Computed values

CaYSeS (P4mm), 2 + 2 superlattice | rMS-RPBEl | mean density of states in a window of roughly ±0.4 eV centred on E_F: 0.287 states/eV per atom
Cu3FeSe2S2 (Cmm2), m/n superlattice, m = 1, n = 1 | PBEsol | mean density of states in a window of roughly ±0.4 eV centred on E_F: 0.463 states/eV per atom | electron spin polarization in an energy window around E_F: 59.71 % | largest single-site spin moment (m_max): 2.506 μ_B | magnetocrystalline anisotropy energy (positive for an easy axis): 0.102 meV atom⁻¹ | magnetocrystalline anisotropy energy density (positive for an easy axis): 0.855 MJ/m³ | orbital contribution to the magnetic moment of the most magnetic element: 0.063 μ_B
ScNi4Au (F-43m) | HSE06 | mean density of states in a window of roughly ±0.4 eV centred on E_F: 0.425 states/eV per atom
BaSrMg6Ag4 (Pmmm), 1 + 1 superlattice | LAK | mean density of states in a window of roughly ±0.4 eV centred on E_F: 0.524 states/eV per atom
Au2Zn3Cu3 (Pmmn), m/n superlattice, m = 2, n = 2 | PBEsol+D3 | mean density of states in a window of roughly ±0.4 eV centred on E_F: 0.281 states/eV per atom
InIr5 (P-3m1) | LDA | mean density of states in a window of roughly ±0.4 eV centred on E_F: 0.925 states/eV per atom
Sn2MoWO8 (Pmm2), 2 + 2 superlattice | WC | mean density of states in a window of roughly ±0.4 eV centred on E_F: 0.560 states/eV per atom
CoZnGe (Amm2) | r²SCAN | mean density of states in a window of roughly ±0.4 eV centred on E_F: 0.543 states/eV per atom
YNiCuCd (R3m) | r²SCAN | mean density of states in a window of roughly ±0.4 eV centred on E_F: 0.575 states/eV per atom
Au8CuAgIn2 (Pmma), m/n superlattice, m = 2, n = 2 | PBEsol | mean density of states in a window of roughly ±0.4 eV centred on E_F: 0.286 states/eV per atom
LiIr2Si (Fm-3m) | r²SCAN | mean density of states in a window of roughly ±0.4 eV centred on E_F: 0.266 states/eV per atom | G_H: 141.0 GPa | aggregate Young's modulus Y (VRH): 356.9 GPa | stiffness matrix element C11: 480.3 GPa | stiffness matrix element C12: 140.1 GPa | stiffness matrix element C44: 124.4 GPa
CrFeNi8 (P4/n), m/n superlattice, m = 2, n = 2 | MS0 | mean density of states in a window of roughly ±0.4 eV centred on E_F: 0.848 states/eV per atom | electron spin polarization in an energy window around E_F: -34.65 % | largest single-site spin moment (m_max): 3.089 μ_B
SnMoO4 (I41md) | WC | mean density of states in a window of roughly ±0.4 eV centred on E_F: 0.258 states/eV per atom | electron spin polarization in an energy window around E_F: 37.71 % | largest single-site spin moment (m_max): 1.580 μ_B
MgLaCu2 (P63/mmc) | HISS | mean density of states in a window of roughly ±0.4 eV centred on E_F: 0.581 states/eV per atom
TaVMo2Mn2Ge2 (P-4m2), m/n superlattice, m = 2, n = 2 | PBEsol | mean density of states in a window of roughly ±0.4 eV centred on E_F: 0.829 states/eV per atom | electron spin polarization in an energy window around E_F: -30.20 %
Nb2RuPt3 (R-3m) | TASK | mean density of states in a window of roughly ±0.4 eV centred on E_F: 1.095 states/eV per atom